Calculated properties

rev-vdW-DF2//r²SCAN+rVV10 run on SiO2(101) (α-cristobalite, 4.9 NH2/nm²), reaction N-H* + SiH2(NEt2)2 → N-SiH2(NEt2)* + HNEt2 (first ligand exchange), 1.63 nm² supercell (remark: r2SCAN+rVV10 missed its lab check on barriers; the surface is metastable, as it has a lower form) finished: activation barrier (from the adsorbed state) = 1.35 eV, transition-state energy (relative to the separated reactants) = 0.51 eV, reverse barrier (from an intermediate) = 1.36 eV, overall barrier (largest rise from any state to a later one, desorption included) = 1.35 eV